Simulation summary

H-passivated Ge(110) (one H per top Ge atom) in which 4.4 H/nm² have been swapped for Br, removal of one surface atom as GeBr(g), cell area 1.36 nm² | rev-vdW-DF2//r²SCAN+rVV10 (remark: not checked against measurements; an upper bound) | ΔE$_{rem}$ (minimum over sites found, any ligands supplied by the surface): 3.61 eV